formula & system & method & remark & result \\
\hline
dried amorphous SiO2, with strained, exposed Si and 1.4 free OH per nm² & reaction O-H* + SiMe3(NMe2) → O-SiMe3* + HNMe2 (SiMe3(NMe2) = (dimethylamino)trimethylsilane), 1.45 nm² cell, gas at 10 Pa & transition-state theory on HSE06-D3(BJ)//r2SCAN+rVV10 & r2SCAN+rVV10 missed its lab check on sticking probabilities; one patch of a glass that a learned potential made; the slab has a lower form; with estimated vibrations & log₁₀ of the net reaction rate per surface site (s⁻¹) at 150 °C, side reactions ignored -2.0; log₁₀ of the net reaction rate per surface site (s⁻¹) at 250 °C, side reactions ignored 1.1; log₁₀ of the net reaction rate per surface site (s⁻¹) at 350 °C, side reactions ignored 1.5; log₁₀ of the net reaction rate per surface site (s⁻¹) at 450 °C, side reactions ignored 1.2 \\
amorphous Si3N4, surface groups: 4.3 NH2/nm² + 4.3 NH/nm² & reaction N-H* + MoO2Cl2 → N-MoO2Cl* + HCl at a full inhibitor layer of dichlorodimethylsilane (bound by SiMe2Cl2 + H* → SiC2H6Cl* + HCl; 2.6 per nm²), less one molecule per cell,, 1.16 nm² surface unit cell, gas-phase pressure of 10 Pa & transition-state theory on r2SCAN+rVV10 & not checked against measurements; from a constrained structure, not a true saddle; its edge-sharing tetrahedra may be unusually reactive; one patch of a glass that a learned potential made; the products lie above the transition state; the slab has a lower form; with estimated vibrations & log₁₀ of the net reaction rate per surface site (s⁻¹) at 250 °C, side reactions ignored 0.0; log₁₀ of the net reaction rate per surface site (s⁻¹) at 400 °C, side reactions ignored 0.4; log₁₀ of the net reaction rate per surface site (s⁻¹) at 550 °C, side reactions ignored 0.6 \\